Calculated properties

formula; method; result
orthorhombic CaH₂(001) on cubic C(110); r2SCAN+rVV10; closest atomic contact across the interface 1.10 Å
tetragonal YSi₂(001) on cubic GaAs(100); r2SCAN+rVV10; "closest atomic contact across the interface 2.38 Å; interfacial dipole -0.762 eV"